Computed values

a Cu2HgGeSe2Te2(110) slab [Fmm2, #42] (11.9 Å film) was studied in DFT (r2SCAN), where its E_vac − E_VBM equals 4.80 eV. Within optB88-vdW, a RbLaSe2(11-20) slab [R-3m, #166] (8.8 Å film) is found to have an E_vac − E_VBM of 4.32 eV. Within mBEEF, a BaCF(010) slab [C2/m, #12] (10.8 Å film) is found to have an E_vac − E_VBM of 4.36 eV. Within SCAN+rVV10, a half-Heusler NaCdAs(110) slab (13.8 Å film) is found to have an E_vac − E_VBM of 3.75 eV. The (10-10) surface of LiF2H [R-3m] (4.3 Å film) was studied in hybrid DFT (HSE06), where its E_vac − E_VBM equals 9.11 eV. A 2D form of Pd2Se3 [Cmcm, #63] (2 layers) was studied in rVV10, where its E_vac − E_VBM equals 4.90 eV. an AgCuIn2S4(100) slab [I-42m, #121] (11.3 Å film) was studied in vdW-DF3-opt2, where its E_vac − E_VBM equals 6.05 eV. The (010) surface of MgBe2S3 [Cc] (16.4 Å film) was studied in hybrid DFT (HSE06), where its E_vac − E_VBM equals 6.76 eV. a Li4ZnN2(11-20) slab [R-3m, #166] (3.6 Å film) was studied in mBEEF, where its E_vac − E_VBM equals 3.24 eV. an alpha-cuprous aluminum tetrabromide(101) slab [P-42c, #112] (15.0 Å film) was studied in hybrid DFT (HSE06), where its E_vac − E_VBM equals 6.91 eV. The (100) surface of Li2BaSiTe4 [I-42m] (15.0 Å film) was studied in SOGGA, where its E_vac − E_VBM equals 5.29 eV. Within DFT (r2SCAN), a CaCoF4(101) slab [I4_1/a, #88] (9.4 Å film) is found to have an E_vac − E_VBM of 4.47 eV.